First-principles data

When Au3Cu/c-BN (001) is calculated with r²SCAN, the specific interfacial energy is 4.86 J m⁻².
When ErSb/4H-SiC (0001) is calculated with r²SCAN, the specific interfacial energy is 1.71 J m⁻².
We ran r²SCAN on Sb on 4H-SiC(000-1) and found that its specific interfacial energy is 1.50 J m⁻².
When Er2Pt/SiGe (100) is calculated with r²SCAN, the specific interfacial energy is -0.17 J m⁻².
When Ta/CdS (10-10) is calculated with r²SCAN, the specific interfacial energy is -0.25 J m⁻².
When PtBi/3C-SiC (100) is calculated with r²SCAN, the specific interfacial energy is 0.57 J m⁻².
When MoPt2Si3/O-terminated diamond (111) is calculated with r²SCAN, the specific interfacial energy is -4.85 J m⁻².
We ran r²SCAN on Dy/4H-SiC (000-1) and found that its specific interfacial energy is 0.74 J m⁻².
When ZrAg on 3C-SiC(001) is calculated with r²SCAN, the specific interfacial energy is 1.85 J m⁻².
We ran r²SCAN on Ni3Si/Si (100), with Ge segregated at the interface and found that its specific interfacial energy is 0.80 J m⁻².
We ran r²SCAN on Mo3Ge/O-terminated diamond (110) and found that its specific interfacial energy is -1.07 J m⁻².
When ZrGa2/Ge (100) is calculated with r²SCAN, the specific interfacial energy is 0.64 J m⁻².